When Bi2BrO4Tm [P4/mmm, no. 123] (T/K = 300) is calculated with r2SCAN, the heat-carrier mean free path (median) is 33 nm, the median group speed of heat-conducting phonon modes is 2.1 km s⁻¹ and the median lifetime of the phonons responsible for heat conduction is 16 ps.

When NaCdPO4 [Pnma] (at 300 K) is calculated with r2SCAN, the heat-carrier mean free path (median) is 20 nm, the median group speed of heat-conducting phonon modes is 2.5 km s⁻¹ and the median lifetime of the phonons responsible for heat conduction is 6.6 ps.

We ran r²SCAN+rVV10 on HfS2 (hafnium disulfide) [R-3m, no. 166] (T/K = 300) and found that its heat-carrier mean free path (median) is 79 nm, its median group speed of heat-conducting phonon modes is 3.1 km s⁻¹ and its median lifetime of the phonons responsible for heat conduction is 25 ps.

We ran r2SCAN on AuO3Y [P21/m, no. 11] (T/K = 600) and found that its heat-carrier mean free path (median) is 19 nm, its median group speed of heat-conducting phonon modes is 2.7 km s⁻¹ and its median lifetime of the phonons responsible for heat conduction is 6.8 ps.